[PBEsol+DMFT] cubic FeKO3 [Pm-3m, cubic], using the KOsO3 cell parameters: calculated band gap = 0.0 eV
[PBEsol+SOC] FrCrSe2 [R-3m]: highest spin moment of any atom = 3.061 Bohr magnetons, largest magnitude of the atomic orbital moment μ_L = 0.004 Bohr magnetons
[TPSSh] Fr2KScCl6 [Fm-3m]: calculated lowest direct band-gap energy E_dir = 5.225 eV, median photon energy of the optical transitions = 11.39 eV
[r2SCAN] monoclinic As2Ni8P [C2/m, monoclinic], +1.6% isotropic strain within the (001) plane: N(E) within ~0.4 eV of E_F = 0.534 states/eV per atom, energy relative to the unstrained structure = 3.800 meV atom⁻¹, half-trace of the in-plane stress tensor (compression negative) = 3.286 GPa
[optB88-vdW] orthorhombic CH4N2Te [P21212, orthorhombic]: reciprocal of the direction-averaged inverse hole effective mass = 0.924 mₑ
[HISS] triclinic C18H4F4N4S4 [P-1, triclinic], pressure: 3 GPa: calculated band gap = 1.9 eV
[HSE06] orthorhombic Cd2Cu4HfS8Sn [Amm2, orthorhombic], uniaxial strain ∥ [100]: +1.6%, transverse dimensions constant: calculated lowest direct band-gap energy E_dir = 1.630 eV, energy relative to the unstrained structure = 1.515 meV atom⁻¹, uniaxial tensile stress (negative in compression) = 1.703 GPa
[r2SCAN] pyrochlore Bi2O7Sn2, uniaxial strain ∥ [110]: +2%, transverse dimensions constant: average nearest-neighbour interatomic distance = 2.141 angstrom, shortest center-to-vertex distance in the Sn coordination polyhedron = 2.068 angstrom, maximum first-shell bond length around tin = 2.101 angstrom
[r²SCAN-L] orthorhombic HfO8SiSn2 [Pmmm, orthorhombic]: electron effective mass m* = 0.31 mₑ
[PET-OMat-S+D3(BJ) (machine-learned potential)] rhombohedral AlAs3Ga3Sb [R3m, rhombohedral]: formation energy per atom = -0.2 eV per atom
[LAK] cubic Bi2CdGa [Fm-3m, cubic] (remark: doubtful): N(E) within ~0.2 eV of E_F = 0.507 states/eV per atom, average Fermi velocity = 9.300 10⁵ m/s
[r²SCAN+SOC] cubic CoNbTaTi [F-43m, cubic]: N(E) within ~0.2 eV of E_F = 1.012 states/eV per atom
[PBEsol] cubic Mg2OSc6 [Fm-3m, cubic], pressure: 6 GPa: calculated band gap = 0.0 eV
[r²SCAN+rVV10] orthorhombic FePt5 [Cmmm, orthorhombic]: N(E) within ~0.2 eV of E_F = 0.749 states/eV per atom, near-E_F spin polarization = -12.79 %, highest spin moment of any atom = 3.487 Bohr magnetons
[HSE06+D3(BJ)] monoclinic Bi2O4Sr [C2/m, monoclinic], pressure: 1 GPa: calculated lowest direct band-gap energy E_dir = 3.751 eV
[rVV10] triclinic C4H6O2S2 [P-1, triclinic]: reciprocal of the direction-averaged inverse hole effective mass = 6.550 mₑ